DFT results

Pt7Sn in Fm-3m, neutral Pt vacancy (next to 12 Pt), 32-atom cell by r2SCAN+SOC -> density of states within about 0.4 eV of the Fermi energy 0.928 states/eV per atom
tetragonal Au4 Ga1 La2 Si3 in P-4m2, #115 by r2SCAN+rVV10 -> density of states within about 0.4 eV of the Fermi energy 0.333 states/eV per atom
hexagonal Cu1 Ge1 Sr1 in P-6m2, #187, Li(Cu), 1 out of 8 by LDA -> density of states within about 0.4 eV of the Fermi energy 0.598 states/eV per atom
tetragonal Ga2 Mn1 Ni1 Rh4 in P4/mmm, #123, Co(Ni), 1 out of 4 by r2SCAN+rVV10 -> density of states within about 0.4 eV of the Fermi energy 0.437 states/eV per atom, spin polarization around the Fermi energy -26.84 %, total spin moment per cell 28.56 μ_B, largest local spin magnetic moment μ_spin 3.925 μ_B